Calculated properties

Co2PtNi8(001) surface [C2/m], slab thickness = 10.7 Å
functional: GGA-PBEsol
WF: 4.43 eV

Ta8Pt [I4/mmm], (100) surface, 4.8 Å film
functional: optB88-vdW
WF: 3.96 eV

Zr5NbCN5 [P4/mmm], antimony replacing niobium, 1 of 4 replaced
functional: GGA-PBEsol
ΔE_sub: 5.18 eV

Sr2CoTaO6 [Fm-3m], rubidium replacing strontium, 1 of 8 replaced
functional: r2SCAN meta-GGA
remark: doubtful: the cells may be in different spin or electronic states, so their differences needn't come from the stated change
maximum site-projected spin moment: 3.136 μB

B2 ScPt(110) surface [Pm-3m], slab thickness = 11.5 Å
functional: rev-vdW-DF2
WF: 3.80 eV

Hf2TiSiC4 [P3m1], niobium replacing titanium, 1 of 4 replaced
functional: DSH
calculated energy gap between occupied and unoccupied states: 0.000 eV
maximum site-projected spin moment: 0.033 μB

Sb4Te3 [R-3m], manganese replacing antimony (6-fold site), 1 of 28 replaced
functional: CAM-B3LYP
total spin magnetic moment of the cell: 6 μB
maximum site-projected spin moment: 4.620 μB

Mg2AgGaSe4 [I-42m]
functional: mBEEF
CBM effective mass: 0.19 mₑ

SrMgAu2Ge2(11-20) surface [P-3m1], slab thickness = 8.9 Å
functional: PET-MAD-S 1.6 (machine-learned potential)
surface energy per unit area: 0.79 J/m²

TiAu4 [C2/m], nickel replacing titanium, 1 of 6 replaced
functional: HSE06 hybrid DFT
ΔE_sub: 1.87 eV

Sc5Co4Cu(110) surface [P4/mmm], slab thickness = 6.5 Å
functional: GGA-PBEsol
surface energy per unit area: 1.80 J/m²

LuY2Fe3Co6 [R-3m]
functional: SevenNet-0 (machine-learned potential)
G_H: 31.79 GPa
Hill-averaged Young's modulus: 85.93 GPa
second-order elastic constant C11: 139.6 GPa
second-order elastic constant C12: 73.18 GPa
second-order elastic constant C13: 73.18 GPa
second-order elastic constant C33: 151.3 GPa

Fe2Ir [Cmcm]
functional: PET-OMat-S (machine-learned potential)
remark: not the ground state
lowest Γ-point phonon frequency excluding acoustic modes (imaginary reported as negative): 96.62 cm^-1

PtCu6(10-11) surface [R-3m], slab thickness = 10.4 Å
functional: r2SCAN+D3(BJ)
surface energy per unit area: 2.30 J/m²

MgBeHg4S6 [Cm]
functional: HSE06 hybrid DFT
formation enthalpy: -0.57 eV atom⁻¹

CsRbKCdF5 [Imm2]
functional: SCAN
remark: doubtful: it includes the strain energy of another functional's geometry
mixing energy relative to CsK2CdF5 and CsRb2CdF5 in the Immm structure: 3.108 meV/atom

Ti2NbMo5 [I4/mmm]
functional: DFT-LDA
remark: doubtful: it includes the strain energy of another functional's geometry
formation enthalpy: -0.11 eV atom⁻¹

Cs3Rb2CuSb2 [R-3m]
functional: HISS
calculated smallest direct gap: 2.030 eV

NaCl-type HgPo
functional: HISS
compression modulus: 54 GPa

Pd12GaSb3 [P4/mmm]
functional: GGA-PBEsol
density of electronic states g(E) within roughly 0.4 eV on either side of the Fermi level: 0.472 states/eV per atom

In2BAs3 [P3m1], cadmium replacing indium (site 4 of 4), 1 of 16 replaced
functional: GGA-PBEsol
remark: doubtful
ΔE_sub: 0.34 eV

InAsS3, neutral vacant sulfur site (next to 1 As and 2 In) in a sheet, cell size N_atoms = 20
functional: HSEsol
calculated largest eigenvalue gap in the neighborhood of the Fermi level: 1.375 eV
calculated energy gap between occupied and unoccupied states: 1.375 eV

MgCdZnTe3(010) surface [Imm2], slab thickness = 8.9 Å
functional: r2SCAN meta-GGA
ionization potential (IP): 5.69 eV

RuCo3Ge3Si [R3], neutral Si-on-Ru antisite, 32-atom cell
functional: GGA-PBEsol
density of electronic states g(E) within roughly 0.4 eV on either side of the Fermi level: 0.470 states/eV per atom
total spin magnetic moment of the cell: 0.000 μB
maximum site-projected spin moment: 0.000 μB